Simulation summary

We ran RPBE//rev-vdW-DF2 on the bond scission of adsorbed CH2C(O)O that gives CHC(O)O* and H* on molybdenum (110) and found that its forward barrier E_a,fwd, referenced to the adsorbed reactant is 0.99 eV.

We ran r²SCAN+rVV10//rev-vdW-DF2 on decomposition of adsorbed CNH2 to adsorbed NH2 and adsorbed atomic carbon on Co/Si-terminated CoSi(100) (remark: the same calculation in rev-vdW-DF2 missed its lab check; the slab's lower magnetic state isn't used) and found that its forward barrier E_a,fwd, referenced to the adsorbed reactant is 1.36 eV.

When scission of surface-bound Ti(NH2)Br into surface-bound TiBr and NH2 on the N/Ti termination of TiN(100) is calculated with optB88-vdW//rev-vdW-DF2 (remark: the same calculation in rev-vdW-DF2 missed its lab check), the forward barrier E_a,fwd, referenced to the adsorbed reactant is 1.92 eV.

When the reaction Ti(cyclo[CCHCHCHCHCH])* → Ti* + cyclo[CCHCHCHCHCH]* on Al-terminated Al3Ti(110) is calculated with optB88-vdW//rev-vdW-DF2 (remark: the same calculation in rev-vdW-DF2 missed its lab check; the saddle has no imaginary mode on a rigid slab; the program warned about an electronic state), the forward barrier E_a,fwd, referenced to the adsorbed reactant is 1.84 eV.

We ran optB88-vdW//rev-vdW-DF2 on the bond scission of adsorbed CH2NH2 that gives CH2NH* and H* on ruthenium (10-15) (remark: the same calculation in rev-vdW-DF2 missed its lab check) and found that its forward barrier E_a,fwd, referenced to the adsorbed reactant is 1.12 eV.

We ran optB88-vdW//rev-vdW-DF2 on the reaction Mo(C6H6)2* → Mo(cyclo[CCHCHCHCHCH])(C6H6)* + H* on Mo/N-terminated β-Mo2N(001) (remark: the same calculation in rev-vdW-DF2 missed its lab check) and found that its forward barrier E_a,fwd, referenced to the adsorbed reactant is 0.30 eV and its saddle-point energy with respect to the gaseous reactant is -1.34 eV.

When the bond scission of adsorbed CH3C(CH2)NH2 that gives CH3C(CH2)NH* and H* on copper (111) is calculated with r²SCAN+rVV10//rev-vdW-DF2 (remark: the same calculation in rev-vdW-DF2 missed its lab check), the forward barrier E_a,fwd, referenced to the adsorbed reactant is 1.22 eV and the saddle-point energy with respect to the gaseous reactant is 0.15 eV.

We ran rev-vdW-DF2 on decomposition of adsorbed CH3C to adsorbed CH3 and adsorbed atomic carbon on Al/Ni-terminated NiAl(110) (remark: this method missed its lab check) and found that its forward barrier E_a,fwd, referenced to the adsorbed reactant is 1.44 eV.

We ran RPBE//rev-vdW-DF2 on NH3(ads) → NH2(ads) + H(ads) on Al-terminated γ-TiAl(110) and found that its forward barrier E_a,fwd, referenced to the adsorbed reactant is 1.11 eV and its saddle-point energy with respect to the gaseous reactant is 0.53 eV.

When the reaction CH3CCHCCH2* → CH3CCHCCH* + H* on Al/Co-terminated CoAl(110) is calculated with rev-vdW-DF2 (remark: this method missed its lab check), the forward barrier E_a,fwd, referenced to the adsorbed reactant is 0.20 eV.

When CH3N(C)CH2CO* → CH3N(C)CH2* + CO* on Ni(111) is calculated with rev-vdW-DF2 (remark: this method missed its lab check), the forward barrier E_a,fwd, referenced to the adsorbed reactant is 0.68 eV.

When Al–F scission in adsorbed Al(N(CH3)2)3F yielding surface-bound Al(N(CH3)2)3 and F fragments on Al/Ir-terminated IrAl(110) is calculated with r²SCAN+rVV10//rev-vdW-DF2 (remark: the same calculation in rev-vdW-DF2 missed its lab check), the forward barrier E_a,fwd, referenced to the adsorbed reactant is 0.97 eV.

When the SiI3CH2CHCH2* → CH2CHCH2* + SiI3* reaction on nickel-terminated δ-Ni2Si(100) (axes b < a < c) is calculated with optB88-vdW//rev-vdW-DF2 (remark: the same calculation in rev-vdW-DF2 missed its lab check; only an estimate, as no saddle converged), the forward barrier E_a,fwd, referenced to the adsorbed reactant is 0.49 eV and the saddle-point energy with respect to the gaseous reactant is -1.96 eV.

We ran RPBE//rev-vdW-DF2 on the reaction Al(Me-amd)(CH3)* → Al(CH3)* + Me-amd* on Al-terminated θ-CuAl2(001) (Me-amd: N,N'-dimethylacetamidinate) and found that its forward barrier E_a,fwd, referenced to the adsorbed reactant is 0.29 eV.

When the reaction NiCp2* → Ni(cyclo[CCHCHCHCH])(Cp)* + H* on Ni/Si-terminated NiSi(111) is calculated with optB88-vdW//rev-vdW-DF2 (remark: the same calculation in rev-vdW-DF2 missed its lab check), the forward barrier E_a,fwd, referenced to the adsorbed reactant is 0.99 eV and the saddle-point energy with respect to the gaseous reactant is -0.92 eV.

When the reaction RhH(PF3)3* → RhH(PF3)2* + PF3* on Al/Rh-terminated RhAl(110) is calculated with RPBE//rev-vdW-DF2, the forward barrier E_a,fwd, referenced to the adsorbed reactant is 0.67 eV.

We ran optB88-vdW//rev-vdW-DF2 on the bond scission of adsorbed SiH2F that gives SiHF* and H* on rhodium (211) (remark: the same calculation in rev-vdW-DF2 missed its lab check; a bond is so stretched that an adsorbate may be little more than its pieces) and found that its forward barrier E_a,fwd, referenced to the adsorbed reactant is 0.00 eV.

We ran optB88-vdW//rev-vdW-DF2 on the elementary step CHCC* + * → CHC* + C* on Ir(211) (remark: the same calculation in rev-vdW-DF2 missed its lab check) and found that its forward barrier E_a,fwd, referenced to the adsorbed reactant is 1.13 eV.

When the reaction WO2Cl* → WOCl* + O* on Si-terminated tetragonal WSi2(112) is calculated with rev-vdW-DF2 (remark: this method missed its lab check; the saddle has no imaginary mode on a rigid slab), the forward barrier E_a,fwd, referenced to the adsorbed reactant is 1.12 eV.

We ran optB88-vdW//rev-vdW-DF2 on the reaction Ta(NH2)F3* → Ta(NH2)F2* + F* on N-terminated ε-TaN(10-11) (remark: the same calculation in rev-vdW-DF2 missed its lab check) and found that its forward barrier E_a,fwd, referenced to the adsorbed reactant is 0.62 eV.

We ran rev-vdW-DF2 on cleavage of hydrogen from surface-bound CH3C(CH3)N, with CH3C(CH2)N and H both staying adsorbed, on TaSi2(10-12) terminated by silicon (remark: this method missed its lab check) and found that its forward barrier E_a,fwd, referenced to the adsorbed reactant is 1.14 eV.

When the elementary step CH3CH2CH2* + * → CH3CHCH2* + H* on tetragonal MoSi2(112) with Si termination is calculated with optB88-vdW//rev-vdW-DF2 (remark: the same calculation in rev-vdW-DF2 missed its lab check; the barrier may be too low, as DFT didn't follow the whole path), the forward barrier E_a,fwd, referenced to the adsorbed reactant is 1.77 eV.

We ran rev-vdW-DF2 on the bond scission of adsorbed WOF4 that gives WOF3* and F* on tungsten (110) (remark: this method missed its lab check) and found that its forward barrier E_a,fwd, referenced to the adsorbed reactant is 0.15 eV and its saddle-point energy with respect to the gaseous reactant is -2.72 eV.

We ran RPBE//rev-vdW-DF2 on CH3Cl* → CH3* + Cl* on C49 TiSi2(021) (Si-terminated, a < c < b setting) and found that its forward barrier E_a,fwd, referenced to the adsorbed reactant is 0.68 eV and its saddle-point energy with respect to the gaseous reactant is 0.75 eV.